Computed values

- Cu2STe [P4mm], Sb substituting for S, 25% Sb: PBE+D3(BJ) (remark: doubtful) volumetric strain based on volume per atom 3.419 %